First-principles data

* C₇H₇ClO₄ (space group P1̄): HSE06+D3 theoretical minimum vertical band gap 3.930 eV